Q: What does r²SCAN give for the (C_Al–La_Al) defect complex in α-alumina (charge +1, C1 symmetry)?
A: The average distance between the defect C atom and 3 neighboring O atoms is 1.294 Å and the net μ_spin is 0 μB.